When Ta diffusion along the coincidence interface of Mo(110) with Ti-terminated TiN(111) (matched at 14:13 surface cells, rotated by 0.8°, TiN strained by 0.2% and -2.7%) is calculated with PBEsol (remark: the same calculation in r2SCAN missed its lab check; an idealized interface), the migration energy of the Ta–vacancy pair on Mo sites along [$\bar{1}$11] is 1.53 eV and the migration energy of the Ta–vacancy pair on Mo sites along [1$\bar{1}$2] is 1.53 eV.